Simulation summary

N2 Ti1 Zr1(001) surface (I4_1/amd), 4.4-Å-thick slab | DFT-LDA | electronic DOS in a window of about ±0.2 eV centered on the Fermi energy: 0.566 states/eV per atom
Ho1 Pd2 Si2(100) surface (I4/mmm), 4.1-Å-thick slab | GGA-PBEsol (remark: doubtful) | electronic DOS in a window of about ±0.2 eV centered on the Fermi energy: 2.124 states/eV per atom | spin polarization around the Fermi energy: -65.43 %
Au8 Ni1(001) surface (I4/mmm), 8.0-Å-thick slab | mBEEF (remark: doubtful) | electronic DOS in a window of about ±0.2 eV centered on the Fermi energy: 0.373 states/eV per atom
CrIr2Pd (R-3m) | rMS-RPBEl | electronic DOS in a window of about ±0.2 eV centered on the Fermi energy: 0.852 states/eV per atom | average Fermi velocity: 4.953 10⁵ m/s
In2 Pd4 Ti3(10-10) surface (P-3m1), 7.7-Å-thick slab | HSE06 hybrid DFT | electronic DOS in a window of about ±0.2 eV centered on the Fermi energy: 0.485 states/eV per atom | spin polarization around the Fermi energy: -2.45 % | maximum local spin moment: 1.007 μB
Ga2 In2 Ir1 Sr1(001) surface (Pmma), 7.3-Å-thick slab | HSE06 hybrid DFT (remark: doubtful) | electronic DOS in a window of about ±0.2 eV centered on the Fermi energy: 0.759 states/eV per atom
Pt4AuCu (P4/mmm) | r2SCAN meta-GGA | electronic DOS in a window of about ±0.2 eV centered on the Fermi energy: 1.170 states/eV per atom
Co1 Fe1 Ga1 Rh1(110) surface (F-43m), 6.2-Å-thick slab | HSE06 hybrid DFT | electronic DOS in a window of about ±0.2 eV centered on the Fermi energy: 0.269 states/eV per atom | spin polarization around the Fermi energy: 0.23 % | maximum local spin moment: 3.490 μB